When In$_8$CuCoNi$_2$ in P422 (lattice parameters set to Ni$_2$AgCuIn$_8$ values) is calculated with PET-OMat-S (machine-learned potential), the elastic constant C44 is 10.48 GPa, the Poisson's ratio (Hill average) is 0.361, the longitudinal speed of sound in a polycrystal is 2.622 km/s, the transverse speed of sound in a polycrystal is 1.223 km/s and the elastic Debye temperature is 150.4 K.

We ran PBEsol+DMFT on Pd$_4$Mn$_3$ in C2/m (remark: not the ground state) and found that its largest lasting moment of a d shell in the paramagnet is 3.994 μB and its largest instantaneous moment of a d shell is 4.077 μB.

We ran DFT (PBEsol) on CdLiPS$_4$ in I$\bar{4}$ and found that its electron effective mass is 1.52 electron masses.

We ran DFT (PBEsol) on SrLa2Te2F4 in I4/mmm and found that its formation energy is -3.1 eV per atom.

When IrSi$_4$O$_{10}$ in P4/ncc is calculated with rVV10, the magnetic moment is 0.2 μB per atom.

When Al$_2$Co$_5$V in R$\bar{3}$m is calculated with DFT (PBEsol) (remark: doubtful: a reported test of magnetic order or of stability may not show what is said of it), the magnetic moment is 0.6 μB per atom.

When double perovskite MoMgBa$_2$O$_6$ is calculated with r2SCAN meta-GGA (remark: doubtful: two programs disagree under PBEsol), the hole mass (harmonic mean over directions) is 1.730 m_e.

When InWBa$_2$O$_6$ in Fm$\bar{3}$m is calculated with PET-MAD-S 1.6 (machine-learned potential), the volume is 14 Å³ per atom.

We ran DFT (PBEsol) on ScCaS$_2$ in R$\bar{3}$m and found that its density of states within about 0.2 eV of the Fermi level is 0.397 states/eV per atom, its mean Fermi velocity is 5.445 10⁵ m/s, its shear modulus (Hill average) is 56.49 GPa, its Young's modulus (Hill average) is 138.3 GPa, its elastic constant C11 is 153.8 GPa and its elastic constant C12 is 39.45 GPa.

When C$_6$H$_7$NO$_3$ in P2$_1$/m (under 6 GPa) is calculated with HSE03, the computed smallest direct gap is 3.694 eV and the hole mass (harmonic mean over directions) is 1.629 m_e.

When C$_6$FI$_2$N$_3$O$_6$ in C2 (under 1 GPa) is calculated with rVV10 (remark: doubtful), the electron effective mass is 4.16 electron masses.

We ran HSE06 hybrid DFT on Mo$_2$TaB$_2$ in P4/mbm and found that its density of states within about 0.2 eV of the Fermi level is 0.365 states/eV per atom.